Q: What does PBEsol give for K2Ti4O9 (potassium tetratitanate) (C2/m) (remark: doubtful)?
A: The reciprocal of the direction-averaged inverse hole effective mass is 4.725 mₑ.

Q: What does r²SCAN give for Ruddlesden–Popper Sr3Ti2O7 (I4/mmm) (-3% biaxial strain in the (110) plane)?
A: The reciprocal of the direction-averaged inverse hole effective mass is 1.403 mₑ, the strain-induced change in total energy is 25.89 meV atom⁻¹ and the avg. in-plane stress (+ = tension) is -10.93 GPa.

Task: estimate the OFR2 result for CsHgInF6 (P312) (remark: doubtful).
Answer: reciprocal of the direction-averaged inverse hole effective mass 7.839 mₑ

Task: estimate the SOGGA result for C22H10Cl4N2 (P-1) (at 1 GPa) (remark: doubtful).
Answer: reciprocal of the direction-averaged inverse hole effective mass 1.993 mₑ

Task: estimate the PBEsol result for ordered CsK0.5Rb0.5S3 (Cm).
Answer: reciprocal of the direction-averaged inverse hole effective mass 2.957 mₑ, G_VRH 8.43 GPa, VRH Young's modulus 21.51 GPa, Voigt-Reuss-Hill Poisson ratio ν_VRH 0.276 and longitudinal wave velocity of the polycrystalline aggregate 2.918 km/s

Task: estimate the PBEsol result for Sc3Y2Ga2N7 (R3m) (at 12 GPa) (remark: doubtful: the gap is so narrow that the bands may be inverted).
Answer: reciprocal of the direction-averaged inverse hole effective mass 0.572 mₑ

Q: What does r²SCAN+D3(BJ) give for C4H6N6O3 (C2/c) (-2.4% biaxial strain in the (001) plane) (remark: doubtful)?
A: The reciprocal of the direction-averaged inverse hole effective mass is 3.629 mₑ.

Task: estimate the r²SCAN+D3(BJ) result for O1-NiO2 (P-3m1) (+3% uniaxial strain along [0001], other dimensions held).
Answer: reciprocal of the direction-averaged inverse hole effective mass 3.419 mₑ, strain-induced change in total energy 0.916 meV atom⁻¹ and uniaxial stress σ (positive in tension) 0.930 GPa

Task: estimate the rSCAN result for BeHg3S4 (P-43m).
Answer: reciprocal of the direction-averaged inverse hole effective mass 0.901 mₑ

Task: estimate the r²SCAN result for Na2GaH5 (P4/mmm) (in the unit cell of Na2AlH5).
Answer: reciprocal of the direction-averaged inverse hole effective mass 0.759 mₑ

Task: estimate the r²SCAN+rVV10 result for C16H48Ge4Al2P2 (P-1) (remark: doubtful).
Answer: reciprocal of the direction-averaged inverse hole effective mass 3.337 mₑ

Task: estimate the mBJ result for GeSe2 (germanium diselenide) (P41212).
Answer: reciprocal of the direction-averaged inverse hole effective mass 0.858 mₑ

Task: estimate the PBEsol result for Ba2BiAsO6 (R-3) (on the lattice of Ba2BiSbO6) (remark: doubtful).
Answer: reciprocal of the direction-averaged inverse hole effective mass 1.022 mₑ

Q: What does HSE06 give for Cs2SiS3 (C2/m) (ε_[100] = +1%, uniaxial) (remark: doubtful)?
A: The reciprocal of the direction-averaged inverse hole effective mass is 2.338 mₑ.

Q: What does GLLB-SC give for C9H10As2 (P21)?
A: The reciprocal of the direction-averaged inverse hole effective mass is 5.545 mₑ.

Q: What does r²SCAN+D3(BJ) give for XeF4 (xenon tetrafluoride) (I4/m)?
A: The reciprocal of the direction-averaged inverse hole effective mass is 3.029 mₑ.

Task: estimate the TASK result for an isolated sheet of MgCl2 (magnesium chloride).
Answer: reciprocal of the direction-averaged inverse hole effective mass 1.101 mₑ

Task: estimate the BEEF-vdW result for Ca2MnCl6 (R-3) (remark: doubtful).
Answer: reciprocal of the direction-averaged inverse hole effective mass 7.170 mₑ

Q: What does r²SCAN give for Li8ZrSnO8 (Amm2) (remark: doubtful)?
A: The reciprocal of the direction-averaged inverse hole effective mass is 5.689 mₑ.

Task: estimate the r²SCAN+D3(BJ) result for montroydite (mercuric oxide) (ε_[100] = +1.5%, uniaxial).
Answer: reciprocal of the direction-averaged inverse hole effective mass 1.239 mₑ, strain-induced change in total energy 0.978 meV atom⁻¹ and uniaxial stress σ (positive in tension) 1.369 GPa

Q: What does HSE06 give for beta-quartz silica (remark: doubtful)?
A: The reciprocal of the direction-averaged inverse hole effective mass is 2.721 mₑ.

Q: What does r²SCAN+rVV10 give for HfRuBr6 (P-31m) (remark: doubtful)?
A: The reciprocal of the direction-averaged inverse hole effective mass is 6.583 mₑ.

Task: estimate the HISS result for C6H7NO3 (P21/m) (remark: doubtful).
Answer: reciprocal of the direction-averaged inverse hole effective mass 2.612 mₑ

Task: estimate the r²SCAN+D3(BJ) result for ordered In0.75Ga0.25Se0.75S0.25 (Cm) ((100) biaxial strain, ε = +1%).
Answer: reciprocal of the direction-averaged inverse hole effective mass 0.244 mₑ, strain-induced change in total energy 1.545 meV atom⁻¹ and avg. in-plane stress (+ = tension) 0.933 GPa

Q: What does r²SCAN+rVV10 give for SnSb4Te7 (P-3m1) (remark: doubtful: the gap is so narrow that the bands may be inverted)?
A: The reciprocal of the direction-averaged inverse hole effective mass is 0.077 mₑ.

Task: estimate the PBEsol result for FrRb2TaTe4 (P-42c) (P222 chemical order, 33% hetero-pairs).
Answer: reciprocal of the direction-averaged inverse hole effective mass 0.889 mₑ and energy per atom referenced to the I-42m atomic arrangement 4.667 meV atom⁻¹

Q: What does r²SCAN give for Pb2Hg2ZnSe5 (I-4m2) (remark: doubtful)?
A: The reciprocal of the direction-averaged inverse hole effective mass is 0.450 mₑ.

Task: estimate the r²SCAN result for Na2SnTe3 (Cmc21).
Answer: reciprocal of the direction-averaged inverse hole effective mass 0.447 mₑ

Q: What does rVV10 give for C2H7N3O2 (P-1) (remark: doubtful)?
A: The reciprocal of the direction-averaged inverse hole effective mass is 3.944 mₑ.

Task: estimate the rVV10 result for C6Al2Cl10N2S4 (P-1) (at 1 GPa) (remark: doubtful).
Answer: reciprocal of the direction-averaged inverse hole effective mass 2.684 mₑ

Q: What does r²SCAN give for MgAl2GeO6 (R3)?
A: The reciprocal of the direction-averaged inverse hole effective mass is 2.159 mₑ.

Q: What does LDA give for BaAl2GeO6 (R-3)?
A: The reciprocal of the direction-averaged inverse hole effective mass is 1.862 mₑ.